HSE06 on r²SCAN+rVV10 geometries gives monoclinic (P21/c) ZrO2 (clamped to the polar phase's (011) plane at 0% biaxial strain, in its own lowest orientation) (remark: not checked against measurements) a ΔE vs. polar Pca21 film of 39.9 meV per formula unit. HSE06 on r²SCAN+rVV10 geometries gives tetragonal (P42/nmc) Hf0.5Zr0.5O2 with Ti on 12.5% of the cation sites (clamped to the polar phase's (111) plane at +2% biaxial strain, in its own lowest orientation, one quasi-random Hf14Zr14Ti4O64 cell) (remark: the same calculation in r2SCAN+rVV10 missed its lab check; the tetragonal cell is distorted, and is tetragonal only on average) a ΔE vs. polar Pca21 film of 4.9 meV per formula unit. PBEsol gives antipolar orthorhombic (Pbca) Hf0.5Zr0.5O2 with Lu on 6.25% of the cation sites and compensating vacancies on 1.56% of the O sites (clamped to the polar phase's (111) plane at +2% biaxial strain, in its own lowest orientation, one quasi-random Hf15Zr15Lu2O63 cell) (remark: not checked against measurements) a ΔE vs. polar Pca21 film of -6.6 meV per formula unit. PBEsol predicts that polar orthorhombic (Pca21) Hf0.5Zr0.5O2 with Gd on 12.5% of the cation sites and compensating vacancies on 3.12% of the O sites (clamped to the polar phase's (111) plane at -2% biaxial strain, in its own lowest orientation, one quasi-random Hf14Zr14Gd4O62 cell) (remark: not checked against measurements) has a ΔE vs. polar Pca21 film of -0.2 meV per formula unit.